Calculated properties

Calculations on the etch step *GeF2 + *O + HF(g) + HF(g) → *GeF2-F + *O-H + HF(g) (HF splitting its H-F bond over GeF2 and O, with a second HF as the proton's relay) on fluorinated rutile GeO2(110), with 5.6 terminal F and 5.6 bridging F per nm² (at a site with one Ge that starts bonded to O at 1.84, O at 1.84, O at 1.86, O at 1.86, F at 1.92 and F at 1.92 Å, 1.07 nm² cell) with HSE06-D3(BJ)//r2SCAN+rVV10 (remark: not checked against measurements; sensitive to the slab's thickness) yield an activation barrier (from the adsorbed state) of 1.96 eV and a transition-state energy (relative to the separated reactants) of 1.31 eV.
With r2SCAN+rVV10, we obtain for the reaction O(surface) + 2 HF(g) → 2 F(surface) + H2O(g) on rearranged fluorinated h-La2O3(0001) (with F) with 2.5 nm⁻² of O each swapped for 2 F (lateral cell area of 1.20 nm²) (remark: not checked against measurements; a rebuilt layer, which a real surface needn't reach) a mean reaction energy (from zero up to this coverage) of -2.36 eV and a mean reaction energy (from 1.7 per nm² up to this coverage) of -2.74 eV.
Calculations on a Pt-for-Ga substitution (Pt_Ga) in zinc-blende GaP (space group F-43m) (minimum-energy configuration at every charge state) with HSE06 (remark: the spin is unsure; it may have changed its form; not checked against measurements) yield a change in formation energy at +1% strain under uniaxial stress along [110] in the most favourable orientation (charge +1, Fermi level at the valence band top) of -63 meV.
Calculations on interstitial Pd at the Lomer edge dislocation in Si (space group Fd-3m) (Burgers vector 1/2⟨110⟩, line along ⟨110⟩, glide plane (001), core structure: 5/7 ring, one defect per 15.4 Å of line) with dielectric-dependent r2SCAN hybrid on r2SCAN geometries (remark: the same calculation in r2SCAN missed its lab check; the crystal between the cell's cores is strongly sheared) yield a binding energy to the dislocation (positive if they attract, charge 0) of 0.97 eV.
Calculations on an Au-for-C substitution (Au_C) in AlTa2C (space group P63/mmc) with optB86b-vdW on r2SCAN geometries (remark: not checked against measurements) yield a solution energy (against bulk Au and diamond) of 8.01 eV.
Calculations on a Ti-for-Ga substitution (Ti_Ga) in zinc-blende GaSb (space group F-43m) (net spin moment: 1 μB for charge 0, 2 μB for charge -1) with HSE06 (remark: such values missed their lab check) yield an emission width at 0 K (electron capture at charge 0) of 0.07 eV and an emission width at 0 K (hole capture at charge -1) of 0.07 eV.
With r2SCAN+rVV10//rev-vdW-DF2, we obtain for loss of one I atom from adsorbed SiHI to the surface, forming SiH* and I*, on Si-terminated Mo5Si3(110) (remark: not checked against measurements) a reaction energy (each species adsorbed separately) of -0.71 eV.
With LDA, we obtain for AlN in the wurtzite structure with 12.5% Mg and 12.5% Zr cation substitution and with doped and dopant-free cation planes alternating along c (homogeneous ferroelectric switching via the layered hexagonal (h-BN-like) state, Al36Mg6Zr6N48 supercell, zero external stress) (remark: the same calculation in r2SCAN+rVV10 missed its lab check; real films switch at far lower fields) an intrinsic coercive field from the path's steepest slope (forward) of 19.0 MV/cm and an intrinsic coercive field from the path's steepest slope (backward) of 19.0 MV/cm.
With a mean-field microkinetic model on rev-vdW-DF2 (worse than guessing on published processes), we obtain for Al-terminated D023-ZrAl3(110) under thermal ALD of ZrAl3 with ZrBr4 and Al(CH3)3 pulses in that sequence (doses: 10 Pa for 2 s then 100 Pa for 10 s, with 5 s purges) (remark: this model missed its lab check; saturation is unsure, as dense layers rebuild the surface; no growth of ZrAl3, with solid ZrC favoured; that may be false, as this functional puts deposition too far uphill) a net Al growth per cycle (200 °C) of 0.00 atoms/nm² and a net Zr growth per cycle (200 °C) of 0.00 atoms/nm².
With optB88-vdW//rev-vdW-DF2, we obtain for *MoF6 + *Si → *MoF5 + *SiF on MoSi2(110), tetragonal, Mo/Si-terminated (remark: this method puts whole depositions too far uphill) a reaction energy (each species adsorbed separately) of -1.77 eV.
With HSE06, we obtain for a B–Hf defect pair (B_Si–Hf_Si) in beta-Si3N4 (space group P63/m) (minimum-energy configuration at every charge state) (remark: the supercell may bias an open shell's anisotropy; not checked against measurements) a slope of the formation energy with tensile biaxial strain in the (001) plane (charge 0) of -133 meV/%, a slope of the formation energy with tensile strain under uniaxial stress along [100] (charge 0, minimum over orientations) of -134 meV/% and a slope of the formation energy with tensile strain under uniaxial stress along [100] (charge 0, maximum over orientations) of 18 meV/%.
Calculations on V_O near the interface of amorphous SiO2 deposited on monolayer MoS2 (distance to interface 2 = 3.5 Å, in a-SiO2, Si coordination number 2) with r2SCAN+rVV10 (remark: one site in one model; shallow levels aren't counted; includes a wider rearrangement of the stack) yield a stable charge with the Fermi level at the VBM of monolayer MoS2 of 2 e and a stable charge with the Fermi level at the CBM of monolayer MoS2 of 0.00 e.
With r2SCAN+rVV10, we obtain for the etch step (*Ge)SiH3 + *Ge-H → *Ge + *Ge + SiH4(g) (SiH4 leaving, with a neighbour's H; once the site has reacted with 2 H2) on Si0.5Ge0.5(100)(2×1) with two H per dimer (one on each atom) (initial d(Si-H) = 1.48, 1.48, 1.49 Å and d(Si-Ge) = 2.39 Å at the reacting Si, 2.39 Å bond broken, cell area 1.22 nm²) (remark: its k-points omit Γ, so the gap may be too wide; one random arrangement of the alloy) a highest occupied level of the slab (before the step, relative to vacuum) of -5.09 eV and a lowest unoccupied level of the slab (before the step, relative to vacuum) of -3.33 eV.
Calculations on the etch step (*Br)2(*O)2(*OH)Zn → the surface without it + ZnBr2(g) (ZnBr2 leaving; once the site has reacted with 2 HBr) on clean w-ZnO(10-10) (lateral cell area of 1.34 nm²) with ωB97M-V//r2SCAN+rVV10 (remark: not checked against measurements) yield a reaction energy (to the separated products) of 3.13 eV and a desorption energy of the gaseous product of 2.97 eV.
With harmonic transition-state theory on r2SCAN+rVV10//rev-vdW-DF2, we obtain for the reaction Al(C2H5)2(EtCp)* → Al(C2H5)(EtCp)* + C2H5* on Al/Ru-terminated RuAl(110) (remark: the same calculation in rev-vdW-DF2 missed its lab check on barriers; the slab's lower magnetic state isn't used) a log10 of the reaction probability per collision from the gas (300 °C) of 0.0.
Calculations on a superlattice of alternating (110) layers of perovskite SrTiO3 and SrHfO3 (superlattice of 3 and 1 alternating cation planes, stress-free, P21, pseudocubic a ≤ b, clamped single domain at 0 K) with r2SCAN+rVV10 with PBEsol's Born charges and ε∞ (remark: this method missed its lab check; the cell is polar, so this may be a frozen ferroelectric's response; omits the quantum motion that keeps real SrTiO3 non-polar) yield a mean static permittivity of 78.1, a static permittivity normal to the layers of 78.1, a static permittivity along a of 102, a static permittivity along b of 91.9 and a static permittivity along c of 40.2.
With ωB97M-V/SMD//B3LYP-D4, we obtain for Si–Ge bond cleavage in SiH2(GeH3)-GeH3 (a cluster model of SiGe) by F⁻ in aqueous solution (associative pathway, 2 additional explicit waters, etchant concentration 1 mol/L) (remark: this method missed its lab check) an electronic energy of the product complex relative to the separated reactants of -77.0 kJ/mol.
Calculations on interstitial O in non-crystalline In-Ga oxide of metal ratio In:Ga = 2:1 (at a site where it rests at charge 0 as a peroxide ion, with O bonded to Ga at 2.14 Å, In at 2.24 Å, In at 2.44 Å, and O bonded to Ga at 2.05 Å, In at 2.23 Å, In at 2.40 Å, In at 2.63 Å) with HSE06 (remark: a learned potential made the glass; not checked against measurements, and a related check on crystals missed; a single hole may be bound too weakly; one site in one model; a lower form of another sort isn't counted) yield a transition level below conduction band (0/-1) of 1.09 eV and a transition level above valence band (0/-1) of 1.42 eV.
With rev-vdW-DF2, we obtain for *CH2CCH(CH2)O → *CH2CH(O)CCH + *H over Rh(100) (remark: not checked against measurements) a reaction energy (each species adsorbed separately) of -0.37 eV.
With r2SCAN on r2SCAN+rVV10 geometries, we obtain for the reaction Si-O + CH3OH → Si-OCH3 + H-O of one molecule with one Si-O bond in amorphous Si2N2O (at one 1.63 Å bond picked for a low transition state and for a low product, with the attacked Si bonded to 3 O and 1 N, and the leaving O to 2 Si at an angle of 120° to the bond) (remark: the same calculation in r2SCAN+rVV10 missed its lab check on reaction energies; a learned potential made the glass; the attacked bond doesn't fully break) a reaction energy (from the free gas and the empty glass, negative if favourable) of -0.18 eV.
With PBEsol on r2SCAN+rVV10 geometries, we obtain for an unsupported 5-cation-layer Hf0.5Zr0.5O2 (111) slab cleaved from the centrosymmetric orthorhombic Pbcn phase (indexed with a = 4.9 Å, b = 5.7 Å, c = 5.2 Å, alternating Hf/Zr layers, coverage of 1 HF per 48 Å² surface cell on each side) (remark: not checked against measurements) an energy of the crystal that it was cut from relative to the bulk monoclinic (P21/c) phase of 146.2 meV per cation.
Calculations on an ordered monolayer of the alkyne C20H38 (R-C≡CH → RCC* + ½ H2, R = octadecyl) on adsorbate-free Ta(110) surface (coverage 5.21 molecules nm⁻², 2 per surface cell) with optB88-vdW on rev-vdW-DF2 geometries (remark: this kind of calculation missed its lab check; such changes were mostly too negative; noisy by about 0.05 eV) yield a change in work function on coating of -0.89 eV.
With transition-state theory on RPBE-D3(0) on r2SCAN+rVV10 geometries, we obtain for a single Si atom on free-standing monolayer 1H-WSe2 with two Se vacancies, one per face, as close together as possible (remark: not checked against measurements; bonds of the sheet break open; only between two bound sites, not for getting free; leaving the opening costs more; rough, by a factor of ten or more; no tunnelling) a log10 of the rate of crossing the barrier through the sheet in s⁻¹ (from where it lands, 25 °C) of -16.0 and a log10 of the rate of crossing the barrier through the sheet in s⁻¹ (from where it lands, 400 °C) of 0.1.
Calculations on a Ca–Mn defect pair (Ca_Ga–Mn_Ga) in alpha-GaN (net spin moment: 2 μB for charge +1, 3 μB for charge 0) with DD-r2SCAN (remark: such barriers missed their lab check, and real ones can be far lower) yield a Marcus capture barrier (electron capture at charge +1) of 1.43 eV, a classical capture barrier from the configuration-coordinate curves (hole capture at charge 0) of 0.08 eV and a Marcus capture barrier (hole capture at charge 0) of 0.03 eV.
With rev-vdW-DF2, we obtain for the surface reaction SiH3SiHSiH2_ads → SiH2SiH_ads + SiH3_ads at the Co/Si-terminated (110) surface of CoSi2 (remark: not checked against measurements) a reaction energy (each species adsorbed separately) of -0.97 eV.
Calculations on a Si vacancy near the interface of SiO2 on 4H-SiC(1-100) (3.7 Å into the 4H-SiC from interface 1, at a site bonded to 4 C) with TASK (remark: one site in one model; the same calculation in HSE06 missed its lab check) yield an effective correlation energy U (charge -2) of 0.69 eV and an effective correlation energy U (charge -3) of 0.46 eV.
Calculations on a C–C defect pair (C_i–C_i) in 4H-SiC (net spin moment: 1 μB for charge +1, 0 μB for charge 0) with HSE06 + one-dimensional multiphonon theory (remark: from an extrapolated curve; such values missed their lab check badly, and real capture can be far faster) yield a direct multiphonon capture cross-section at 300 K (hole capture at charge 0) of 4.9e-16 cm², a direct multiphonon capture cross-section at 150 K (hole capture at charge 0) of 6.6e-16 cm², a direct multiphonon capture cross-section at 450 K (hole capture at charge 0) of 4.3e-16 cm², a direct multiphonon capture coefficient at 300 K (hole capture at charge 0) of 4.5e-09 cm³/s and an activation energy of the capture cross-section near 300 K (hole capture at charge 0) of -0.01 eV.
Calculations on a Hf–O defect pair (Hf_In–O_i) in bixbyite In2O3 (charge 0, spin 1/2, on the In site with 6 O at a mean 2.19 Å, about C1 symmetry, nucleus: In with 6 O at 2.13 to 2.27 Å, 3.11 Å from the atom with the most spin) with HSE06 (remark: this charge is never the stable one; the isotropic part lacks core polarization) yield an isotropic ¹¹⁵In hyperfine coupling a of -46.7 MHz and an axial ¹¹⁵In hyperfine coupling b (A∥ = a + 2b) of -1.30 MHz.
With HSE06, we obtain for Ge on Y's site next to N on O's site in cubic Y2O3 (space group Ia-3) (charge +3, spin 1/2, on the Y site with 6 O at a mean 2.28 Å, about C1 symmetry, nucleus: Y with 6 O at 2.20 to 2.42 Å, 3.27 Å from the atom with the most spin) a net spin on the atom (in its Voronoi cell) of 0.005 electrons, a net s spin on the atom (in its PAW sphere) of 0.001 electrons, a net p spin on the atom (in its PAW sphere) of 0.004 electrons, a net d spin on the atom (in its PAW sphere) of 0.004 electrons and a net f spin on the atom (in its PAW sphere) of 0.001 electrons.
With BEEF-vdW on rescaled rev-vdW-DF2 geometries, we obtain for Al/Co-terminated CoAl(110) with one Co atom 0.2 Å below the surface replaced by Nb (remark: the same calculation in rev-vdW-DF2 missed its lab check on pure metals) a substitution energy (Nb taken from solid Nb, Co returned to ferromagnetic solid Co) of 1.34 eV and a segregation energy (from the like site 4.1 Å deep, negative if this site is favored) of -1.35 eV.
With TASK on r2SCAN geometries, we obtain for ZnO (P63mc) at a doping level of 2.6×10²¹ cm⁻³ (6.25% substitution of Zn by V) (periodically repeated neutral dopants, lattice constants fixed at the undoped r2SCAN values, no SOC) (remark: the same calculation in HSE06 missed its lab check; the band is ill-defined, so it's taken as rigid; the Fermi level is uncertain; dopant states pin the Fermi level, so the carrier count is an estimate) a Fermi level above the valence band edge of 3.553 eV and a rise of the absorption edge of 1.670 eV.
Calculations on the reaction As4(g) → As4* (adsorption of a growth species) on GaAs(110) surface without adsorbates (1.35 nm² slab cell) with ωB97M-V//r2SCAN+rVV10 (remark: not checked against measurements) yield an adsorption energy (negative if bound) of -0.75 eV.